Task: estimate the PBEsol on r2SCAN geometries result for Sb<sub>Al</sub> in cubic Al<sub>3</sub>Sc (space group No. 221) (remark: not checked against measurements).
Answer: dissolution energy of Sb with elemental bulk Sb and Al as reference states 0.72 eV

Q: What does r²SCAN give for an extra Hf atom in amorphous Ta50C25N25 (relaxed from the largest voids, mean over sites) (remark: not checked against measurements; a learned potential made the glass)?
A: The dissolution energy relative to bulk Hf is -1.02 eV.

Q: What does RPBE on r2SCAN geometries give for Cd on Ta's site in TaC (space group Fm-3m) (rich limits set by the pure elements or spontaneous vacancies, ignoring other compounds) (remark: not checked against measurements)?
A: The heat of solution of bulk cadmium at the Ta-rich limit is 4.36 eV and the heat of solution of bulk cadmium at the C-rich limit is 3.95 eV.

Task: estimate the optB86b-vdW on r2SCAN geometries result for interstitial Mg in TaN (space group P-6m2) (remark: not checked against measurements).
Answer: dissolution energy of Mg, referenced to bulk Mg 9.84 eV